Calculated properties

| Compound | Space group | System | Theory | Result |
|---|---|---|---|---|
| BaBr2·2H2O | C2/c, #15 | - | r²SCAN | α_e 3.38; electron polaron stabilization energy 80 meV; effective mass of the electron polaron 0.73 m_e; α_h 8.42; ⟨ħω_LO⟩ 23 meV |
| pyrochlore Dy2O7V2 | - | - | r2SCAN+U | formation enthalpy -3.23 eV atom⁻¹ |
| ilmenite-type AsLiO3 | - | conduction electrons | r2SCAN+SOC | thermopower at 600 K for a doping level of 1e+18 cm⁻³ -511 μV K⁻¹; thermopower at 600 K for a doping level of 1e+19 cm⁻³ -315 μV K⁻¹; thermopower at 600 K for a doping level of 1e+20 cm⁻³ -138 μV K⁻¹ |
| BiO8PRb2W | Ibca, #73 | - | HSE | high-frequency dielectric constant ε_∞ 2.92; RI 1.71; optical anisotropy Δn 0.058; sub-gap reflectivity R 0.068; electronic polarizability 21.3 Å³ per formula unit |
| BaCN2 | R-3m, #166 | - | r²SCAN | frequency of the highest phonon mode 2149 cm-1; highest longitudinal-optic mode frequency at the Brillouin zone centre 2149 cm-1 |
| TlErSe2 | R-3m | - | HSE | undoped electrical conductivity over relaxation time along the a axis at 900 K 0.00027 ×10¹⁸ per Ω m s; c-axis electrical conductivity per relaxation time σ/τ of the undoped material at 900 K 0.00058 ×10¹⁸ per Ω m s |
| MgCdS2 | P3m1 | - | r²SCAN | Kurtz–Perry effective second-harmonic generation coefficient d_KP 3.67 pm/V; max. d_SHG (all polarizations parallel) 5.11 pm/V; Miller δ 0.086 pm/V |
| CoF2O6S2 | P-3, #147 | - | r2SCAN+U+rVV10 | frequency of the highest phonon mode 1345 cm-1; highest longitudinal-optic mode frequency at the Brillouin zone centre 1345 cm-1; mean vibrational frequency 499 cm-1; θ_D (from mean phonon frequency) 957 K; widest gap in the phonon density of states 219 cm-1; vibrational zero-point energy 92.8 meV atom⁻¹ |